MACE-MPA-0 (machine-learned potential) gives a neutral C interstitial in Zr2AuAg in P4/mmm (32-atom supercell, referenced to the pure elements) an E_form of -0.56 eV. optPBE-vdW gives Al substituting for Ni in UNi4Zn in F-43m (1 in 16) a density of states N(E) averaged over approximately EF ± 0.4 eV of 1.659 states/eV per atom. SOGGA11 gives RhSi2 in C2/m a density of states N(E) averaged over approximately EF ± 0.4 eV of 0.281 states/eV per atom. MS-PBEl gives the (0001) surface of Pd3In in P63/mmc (15.9 Å film) (remark: doubtful) a density of states N(E) averaged over approximately EF ± 0.2 eV of 0.841 states/eV per atom. optB88-vdW gives substitutional Re on the Si site in B2 RuSi (1 out of 16) (remark: doubtful: the run may have ended in a false, metastable or unconverged electronic or spin state) a density of states N(E) averaged over approximately EF ± 0.4 eV of 0.387 states/eV per atom, a net magnetic moment of the simulation cell (spin only) of 0.000 Bohr magnetons and a highest spin moment of any atom of 0.001 Bohr magnetons. r²SCAN+SOC gives Pt12AuSb3 in P4/mmm a density of states N(E) averaged over approximately EF ± 0.4 eV of 0.489 states/eV per atom. r2SCAN gives substitutional Au on the Ni site in inverse spinel NiFe2O4 in Imma (1 out of 4) a highest spin moment of any atom of 4.069 Bohr magnetons. PBEsol gives neutral antisite Ir on the Hf sublattice in ScHfIrCo in F-43m (32-atom simulation cell) a density of states N(E) averaged over approximately EF ± 0.4 eV of 0.616 states/eV per atom, an electron spin polarization in an energy window around EF of -0.52 %, a net magnetic moment of the simulation cell (spin only) of 6.697 Bohr magnetons and a highest spin moment of any atom of 0.961 Bohr magnetons. PBEsol predicts that neutral antisite As on the Sb sublattice (next to 4 In) in In5Al2As4Sb3 in Cm (28-atom supercell, referenced to the pure elements) (remark: doubtful: it relaxed to a cell whose proportions differ from the given one's by over 8%) has an E_form of -0.33 eV. LDA predicts that substitutional B on the C site in Si4CGe3 in P3m1 (1 out of 4) (remark: doubtful: it includes the strain energy of another functional's geometry) has a substitutional energy of -1.40 eV. MS-B86bl predicts that substitutional Sn on the Pb site in Na2Pb2S3 in P-1 (1 out of 10) (remark: doubtful: it includes the strain energy of another functional's geometry) has a substitutional energy of 0.21 eV. MACE-MPA-0 (machine-learned potential) predicts that Co2ZrGe2 in I4/mmm has a V/N of 14.7 A^3/atom. vdW-DF2 predicts that the (11-20) face of Mg2YPd4Al in R-3m (thickness t = 11.3 Å) has a density of states N(E) averaged over approximately EF ± 0.2 eV of 0.466 states/eV per atom. r2SCAN gives a (10-11) film of MgAg3Ga3 (about 13 Å thick (on the ordered crystal's own axes), with Zn for the outermost Ag) a work function φ of 4.18 eV. r2SCAN gives substitutional F on the O site (site 1 of 3) in BaGaTaO5 in C2/c (1 out of 20) a unit cell dimension a of 7.085 angstrom, a lattice constant b of 9.484 angstrom, a unit-cell edge length c of 7.660 angstrom, an average distance from the dopant site to its 2 nearest neighbors of 2.136 angstrom and a lattice volume change on a per-atom basis of 1.503 %. WC+U gives KCrS2 in P-3m1 a net magnetic moment μ of 0.75 μB/atom. r2SCAN gives a (001) film of Ni3P (about 10 Å thick) a density of states N(E) averaged over approximately EF ± 0.2 eV of 0.575 states/eV per atom. r2SCAN predicts that Al8N4AsP3 in Cm (remark: doubtful) has a CBM effective mass of 0.26 m_0. HISS predicts that the (100) face of SrAg2Al2 in I4/mmm (thickness t = 4.3 Å) has a calculated bandgap of 0.00 eV. PET-MAD-S 1.6 (machine-learned potential) gives a neutral H interstitial in Hg4SeTe3 in Pmn2_1 (32-atom supercell, referenced to the pure elements) an E_form of 0.53 eV. r2SCAN predicts that substitutional Al on the Zn site (site 1 of 4) in Cd4Zn4S7Te in Pm (1 out of 8) has a unit cell dimension a of 9.686 angstrom, a lattice constant b of 4.026 angstrom, a unit-cell edge length c of 9.725 angstrom, an average distance from the dopant site to its 4 nearest neighbors of 2.300 angstrom and a lattice volume change on a per-atom basis of 1.258 %. r²SCAN+SOC gives Sc substituting for Ca (9-fold site) in Ca3Ni2Ga3 in P21/m (1 in 12) a density of states N(E) averaged over approximately EF ± 0.4 eV of 0.616 states/eV per atom. r2SCAN predicts that a neutral missing Sn atom in MgZn3Sn2O8 in C2/m (28-atom simulation cell) has a net magnetic moment of the simulation cell (spin only) of 4 Bohr magnetons and a highest spin moment of any atom of 0.798 Bohr magnetons. r²SCAN+SOC predicts that neutral interstitial Y in Y4Bi3 in I-43d (28-atom simulation cell, Y-rich chemical potentials) (remark: doubtful: it includes the strain energy of another functional's geometry) has an E_form of 3.23 eV.